Calculated properties

r2SCAN+rVV10 gives a slab of GaN(0001) passivated with NH₂ on ¾ of its uppermost Ga atoms and NH₃ on the remaining ¼, at an added HF coverage of 1.9 per nm² (surface area of 1.05 nm² per cell) (remark: from a provisional projection; the polar slab has an unscreened field) a mean H-N ICOHP for added H bonded to 1 N of -8.77 eV and a mean H-N bond order (ICOBI) for added H bonded to 1 N of 0.90.
optB88-vdW//rev-vdW-DF2 gives the reaction MoCp(CO)2(NO)* + O* → Mo(CO)2(NO)* + cyclo[CH(O)CHCHCHCH]* on Mo(321) precovered with 10.8 O per nm² (1.67 nm² cell) (remark: the same calculation in rev-vdW-DF2 missed its lab check on clean surfaces' barriers; the surface itself rearranges; the layer rearranges into a higher form than its reference, and a lower one may exist; only an estimate, as no saddle converged) an E_act vs. separately adsorbed reactants of 5.49 eV.
HSE06 on r2SCAN geometries predicts that an O atom (bonded to 1 In and 3 Zn at 2.01 to 2.19 Å) in amorphous ternary oxide containing indium and zinc in a mole ratio of 1 to 5 (defect-free quenched configuration #4) (remark: such values missed their lab check; a learned potential made the glass) has a ¹⁷O QCC (C_Q) of -4.36 MHz.
PBEsol on HSE06 geometries gives the Os(Si) defect in β-silicon nitride (P6₃/m) (charge +1, spin 1/2, about Cs symmetry, nucleus: Si with 4 N at 1.73 Å, 5.36 Å from the atom with the most spin, mean of 2 alike) a Voronoi atomic spin population ρ of 0.002 electrons.